## Rb2Ag2ZrSe2Te2 (C2), neutral Rb vacancy, 36-atom cell, from the pure elements
LDA results
remark: doubtful: it includes the strain energy of another functional's geometry
E_f: 2.93 eV

## ordered Cd0.6Zn0.4S0.2Se0.8 (Cm), neutral V_Cd center (next to 3 S and 1 Se), 30-atom cell, chemical potentials of the pure elements
r²SCAN results
E_f: 4.14 eV